Simulation summary

Q: What does HSE06 give for an O-on-P substitution in cubic ordered InAs₀.₂₅P₀.₇₅ (P-43m, No. 215) (chemically ordered alloy, elemental reservoirs (Δμi = 0 for all species)) (remark: not checked against measurements)?
A: The formation energy ΔEf with the Fermi level at the center of the bandgap is -0.65 eV, the stable charge state q at midgap EF is 1 e, the formation energy at the VBM for charge state +1 is -1.22 eV, the formation energy at the VBM for charge state 0 is -0.21 eV and the formation energy at the VBM for charge state -1 is 0.84 eV.